Computed values

formula & case & method & remark & result \\
\hline
α-cristobalite SiO$_{2}$(101) with 4.9 Q³ silanols/nm² & surface O atom (bonded to Si, and to Ga of the adsorbate; 0.3 Å below the adsorbate-free surface's top heavy atom) beside the adsorbed product of the step O-GaMe2* + O3 → O-GaMe(OOOMe)* (earlier: GaMe3 binds at O-H and loses Me as CH4), coverage 0.61 × 10¹⁴ cm⁻² & r2SCAN on r2SCAN+rVV10 geometries & the product may have lower forms & Q$_{Bader}$ of O (ground state) -1.49 e; final-state partial charge on O from Bader analysis, including the charge of the core hole -0.83 e \\
bixbyite Y$_{2}$O$_{3}$ & antimony atom occupying an yttrium lattice site, on Y bonded to 6 O at 2.28 Å on average, magnetization 0 μB per cell at charge 0 and 1 μB per cell at charge -1, not the lowest-energy form at charge 0 & HISS & one charge is never the lowest (negative U); the host also self-traps holes; such values missed their lab check & vertical PL energy, valence band hole captured by the defect at q = -1 3.13 eV \\
hydrolysis of the Si–O bond of Si(CH$_{3}$)(OH)$_{2}$-OSiH$_{3}$ (a low-k organosilicate cluster model) in aqueous solution & no further explicit waters, etchant at 1 mol/L, an alternative to the lowest path found, direct path with no adduct & ωB97M-V/SMD//B3LYP-D4 & this method missed its lab check & ΔG‡(25 °C, largest rise from reactants or any earlier minimum) 150.8 kJ/mol \\
bilayer of BiTeBr (Br-Bi-Te from the bottom) on BiTeBr (Te-Bi-Br from the bottom) in AbC AcB stacking & stacking sequence read from the bottom up, capital letters denote anions & rev-vdW-DF2 & not checked against measurements & VBM relative to the vacuum level above -5.847 eV; CBM energy referenced to the top-surface vacuum level -4.327 eV \\